First-principles data

We ran RPBE on r2SCAN geometries on dissolved Rh in NbSi2 (P6222) (rich limits set by the pure elements or spontaneous vacancies, ignoring other compounds) (remark: the same calculation in r2SCAN missed its lab check) and found that its Nb-rich equilibrium activation enthalpy of diffusion via V_Si, with its most stable site as the zero of energy is 1.96 eV and its equilibrium Ea for Si-vacancy-assisted diffusion from the ground-state site, Si-rich is 4.44 eV.
When dissolved Bi in NiSi2 (Fm-3m, No. 225) (rich limits set by the pure elements or spontaneous vacancies, ignoring other compounds) is calculated with optB86b-vdW on r2SCAN geometries (remark: the same calculation in r2SCAN missed its lab check; this route is in doubt), the Ni-rich equilibrium activation enthalpy of diffusion via V_Si, with its most stable site as the zero of energy is 0.63 eV and the equilibrium Ea for Si-vacancy-assisted diffusion from the ground-state site, Si-rich is 1.12 eV.
We ran DFT (r2SCAN) on dissolved Sb in NiSi (Pnma, No. 62) (rich limits set by the pure elements or spontaneous vacancies, ignoring other compounds) (remark: this method missed its lab check; this route is in doubt) and found that its Ni-rich equilibrium activation enthalpy of diffusion via V_Si, with its most stable site as the zero of energy is 1.67 eV and its equilibrium Ea for Si-vacancy-assisted diffusion from the ground-state site, Si-rich is 2.62 eV.